With PBEsol, we obtain for monoclinic WTiSiGe3 (C2) (remark: without LO-TO splitting) a highest-frequency Γ mode without LO–TO splitting of 353 1/cm.